Q: What does r²SCAN+rVV10 give for the reaction Hf(MeCp)2Me(OMe) → C14H19HfO* + H* (by C-H scission; Hf(MeCp)2Me(OMe) = methoxo(methyl)bis(methylcyclopentadienyl)hafnium) at a full inhibitor layer of butanal (bound by butanal → C4H7O* + ½ H2; 4.0 per nm²), less one molecule per cell, on bare tungsten(110) (simulation cell cross-section 1.48 nm²)?
A: The reacting C-H distance at the transition state is 1.53 Å, the reacting H-W distance at the transition state is 1.85 Å and the reacting C-W distance at the transition state is 2.29 Å.

Task: estimate the r²SCAN+rVV10 result for the reaction Hf(NEtMe)4 → C12H31HfN4* + H* (by C-H scission; Hf(NEtMe)4 = tetrakis(ethylmethylamido)hafnium) at a full inhibitor layer of trimethoxy(propyl)silane (bound by Si(nPr)(OMe)3 → SiC6H15O3* + ½ H2; 1.9 per nm²) on bare Ru(0001) (1.57 nm² cell) (remark: an unconfirmed saddle; the inhibitors move aside, over an unknown barrier).
Answer: reacting C-H distance at the transition state 1.55 Å, reacting H-Ru distance at the transition state 1.96 Å and reacting C-Ru distance at the transition state 2.33 Å